Formula  Case  Method  Remark  Packing density with the lowest energy per molecule (out of 2.58, 3.45 and 5.17) [molecules/nm²]
bare (101) surface of anatase TiO2  ordered monolayer of the carboxylic acid C12H24O3 (R-COOH → RCOO* + H*, R = 11-hydroxyundecyl, H* on a surface anion)  r2SCAN+rVV10 on rev-vdW-DF2 geometries  this kind of calculation missed its lab check  2.58